Compound	Space group	Case	Theory	Remark	net magnetic moment μ [μ_B/atom]
CrWMn2Rh12	I4/mmm	-	PBEsol	-	0.42
thallium cadmium chromium chloride TlCdCrCl6	P312, no. 149	-	HSE06	-	0.33
W-Mn-Fe-Al compound WMnFeAl	F-43m, no. 216	(110) face, d_slab = 6.2 Å	HSE06	-	1.18
molybdenum manganese iridium silicide MoMnIrSi	F-43m, no. 216	(110) face, d_slab = 4.2 Å	TM	doubtful	0.60
Ru-Ir-Co compound RuIrCo3	Imm2, no. 44	(010) face, d_slab = 7.1 Å	HISS	-	1.81
sodium copper fluoride Na2CuF4	P2_1/c, no. 14	-	LDA	-	0.14
cesium sodium manganese hydride Cs2NaMnH6	P-3m1, no. 164	(11-20) face, d_slab = 12.4 Å	HSE06	-	0.20
Co-Ni-Mn compound CoNi3Mn4	Im-3m, no. 229	-	AM05	-	2.26
TiTaO4	P2/c	(010) surface, 16.9 Å film	r²SCAN+D3(BJ)-ATM	-	0.17
Fe-Ru-Pd-Ni compound FeRuPd6Ni4	C2/m, no. 12	-	BLYP	-	0.77
Nb-Fe-Ir-Al compound NbFeIrAl	F-43m, no. 216	-	PBEsol	-	0.23
Ta-Nb-Mo-Mn compound TaNbMoMn	P4mm, no. 99	(110) face, d_slab = 6.6 Å	PBEsol+SOC	-	0.49